Simulation summary

When a free-standing (001) film of 12 cation layers cut from monoclinic (P21/c) ZrO2 (bare) is calculated with r2SCAN+rVV10 (remark: not checked against measurements; the k-mesh can miss a band edge), the ionisation energy I (mean of top and bottom faces) is 7.31 eV, the Eea averaged over the two sides is 3.42 eV and the calculated energy band gap (counting any surface states) is 3.90 eV.
We ran r2SCAN+rVV10 on an isolated TiO2(100) slab of 8 cation layers cleaved from bulk anatase (I41/amd) (2×1 cell, with 4 × (O replaced by 2 F) on each face per 72 Å² cell) (remark: the same calculation in HSE06 missed its lab check; the k-mesh can miss a band edge) and found that its depth of the bulk valence band maximum below the average of the two surface vacuum levels is 9.70 eV.
When a free-standing (110) film of 3 cation layers cut from non-polar orthorhombic (Pbcn) Hf0.5Zr0.5O2 (indexed on a 5.0 × 5.7 × 5.2 Å cell, Hf and Zr in alternate planes, bare) is calculated with HSE06 on r2SCAN+rVV10 geometries (remark: this method missed its lab check; the k-mesh can miss a band edge), the depth of the bulk valence band maximum below the average of the two surface vacuum levels is 7.64 eV.
When a freestanding (101)-oriented tetragonal HfO2 (P42/nmc) thin film with a thickness of 2 cation layers (Miller indices referred to a 3.6 × 3.6 × 5.2 Å cell, 4 H2O adsorbed per 45 Å² surface cell on each side) is calculated with one-shot HSE06 on r2SCAN+rVV10 orbitals and geometries (remark: this method missed its lab check; it may have no barrier to the lower form; sensitive to the arrangement of H; only metastable; the k-mesh can miss a band edge), the depth of the bulk valence band maximum below the average of the two surface vacuum levels is 6.59 eV.
When a cubic AlN (110) slab model (rock salt, Fm-3m, 9 cation layers, no substrate) (no adsorbates) is calculated with one-shot HSE06 on r2SCAN+rVV10 orbitals and geometries (remark: not checked against measurements; the k-mesh can miss a band edge), the ionisation energy I (mean of top and bottom faces) is 5.38 eV, the Eea averaged over the two sides is 2.99 eV and the calculated energy band gap (counting any surface states) is 2.39 eV.
When a free-standing (111) film of 5 cation layers cut from cubic (fluorite, Fm-3m) CeO2 (with 5 H2O taken up on each face per 51 Å² cell) is calculated with one-shot HSE06 on r2SCAN+rVV10 orbitals and geometries (remark: not checked against measurements; some molecules are loosely bound and turn easily; sensitive to the arrangement of H; the k-mesh can miss a band edge), the ionisation energy I (mean of top and bottom faces) is 6.79 eV.
We ran one-shot HSE06 on r2SCAN+rVV10 orbitals and geometries on an isolated slab with 6 metal-atom layers built from bulk ferroelectric Pca21 ZrO2 in the (100) orientation (polar axis c, 1×2 cell, bare, doped with 1 Ge for Zr per 51 Å² cell, dopants in the middle layers) (remark: not checked against measurements; includes the doped film's leaving its phase; the k-mesh can miss a band edge) and found that its ionisation energy I (mean of top and bottom faces) is 8.39 eV, its Eea averaged over the two sides is 3.24 eV and its calculated energy band gap (counting any surface states) is 5.15 eV.
We ran HSE06 on r2SCAN+rVV10 geometries on a free-standing (0001) film of 5 cation layers cut from layered hexagonal (P63/mmc) ZnO (hkl relative to a 3.4 Å × 3.4 Å × 4.4 Å cell, unpassivated) (remark: this method missed its lab check; the k-mesh can miss a band edge) and found that its depth of the bulk valence band maximum below the average of the two surface vacuum levels is 6.36 eV.